When germanium at the arsenic position in Al2PAs (space group P-4m2) (1 in 8) is calculated with PBE+D3(BJ), the theoretical largest energy gap near the Fermi level is 0.932 eV and the theoretical ε(lowest unoccupied) − ε(highest occupied) is 0.000 eV.

We ran HSE06 on Mg2AlN2I (space group I-4m2) and found that its theoretical largest energy gap near the Fermi level is 2.957 eV and its theoretical ε(lowest unoccupied) − ε(highest occupied) is 2.957 eV.